{"compound": "clean nickel (111) surface", "system": "ordered monolayer of the phosphonic acid C2H7O3P (R-PO(OH)2 → RPO3H* + ½ H2, R = ethyl), 3.85 molecules per square nanometre, with 1 in the computational cell", "method": "optB88-vdW on rev-vdW-DF2 geometries", "remark": "not checked against measurements; uncertain by about 0.2 μB", "spin moment change Δms of the FM slab on coating [μB per molecule]": 0.2}
{"compound": "hydroxylated α-cristobalite SiO₂(101) (single silanols, 4.9 OH/nm²)", "system": "band of the bend of OH bonded to Si (mixed with the Si-O stretch of OH bonded to Si; motion of the slab's own bonds; 3 modes per cell) at the reacting site after the step O-H* + HfBr4 → O-HfBr3* + HBr, computational cell 1.6 nm² in area", "method": "PBEsol", "remark": "not checked against measurements; the product may have lower forms; less sure, as it couples to atoms that were held", "surface-normal component of the infrared intensity per cell [km/mol]": 140}
{"compound": "adsorbate-free cubic-phase TaN(100) with structural distortion", "system": "N atom (bonded to 2 C and Hf, and to Ta of the surface; N-C 1.47 to 1.49 Å, N-Hf 2.28 Å, N-surface Ta 2.32 Å; one of 2 alike) of intact adsorbed Hf(NEtMe)4, surface coverage 0.65 nm⁻²", "method": "r²SCAN+rVV10", "remark": "the thin slab distorts; the surface is metastable, as it has a lower form", "height along the surface normal, measured from the adsorbate-free slab's topmost heavy atom [Å]": 1.8}
{"compound": "NiSi growth by thermal ALD (Ni(C3H5)(C5H5) → SiH₂I₂) on NiSi(111) with mixed Ni/Si termination", "system": "doses: 10 Pa for 2 s then 100 Pa for 10 s, with 5 s purges", "method": "a mean-field microkinetic model on optB88-vdW//rev-vdW-DF2 (worse than guessing on published processes)", "remark": "this model missed its lab check; the model has no sink for the precursor's carbon, so any that stays limits growth; some by-products' volatility is assumed; no growth of NiSi, with solid C favoured; that may be false, as this functional puts deposition too far uphill; not yet steady", "net Ni deposition per ALD cycle at 300 °C [atoms/nm²]": 0.029, "net Si deposition per ALD cycle at 300 °C [atoms/nm²]": 0.035}
{"compound": "ruthenium aluminide (RuAl)", "space_group": "Pm-3m", "system": "vacancy-mediated migration of cadmium, replacing ruthenium, with a ruthenium-site vacancy as its partner", "method": "PBEsol on r²SCAN geometries", "remark": "not checked against measurements; an upper bound; activation energies built on it missed their lab check", "migration barrier in all three dimensions [eV]": 2.51, "energy of the highest solute–vacancy exchange transition state above the lowest-energy solute–vacancy pair [eV]": 1.77}
{"compound": "Si dangling bond with two Si and one O back bonds near the Si(001)/SiO₂ interface", "system": "1.2 Å into the Si from interface 1, total charge 0, reaction: Si-H → bare Si + H on a nearby anion", "method": "RPBE", "remark": "one path at one site in one model; the products have a lower arrangement; the same calculation in HSE06 missed its lab check", "reverse reaction barrier [eV]": 0.16, "reaction energy ΔEr (EFS − EIS) [eV]": 2.45}
{"compound": "N₂O on Ru(0001) in the presence of preadsorbed acac (2.5 ligands/nm²)", "system": "1.59 nm² cell, acac: acetylacetonate", "method": "rev-vdW-DF2", "remark": "this method missed its lab check on clean surfaces", "E_ads (negative if bound) [eV]": -1.36}
{"compound": "gallium arsenide (GaAs)", "space_group": "F-43m", "system": "interstitial F at the core of the 90° Shockley partial dislocation with As core atoms, Burgers vector 1/6⟨112⟩, line along ⟨110⟩, glide plane (111), core structure: glide set, with the double-period reconstruction, one defect per 16.0 Å of line", "method": "r²SCAN", "remark": "this method missed its lab check in Si; includes the potential of a charged line, which depends on the cell", "Eb to the dislocation (q = -1, Eb > 0 attractive) [eV]": 0.97}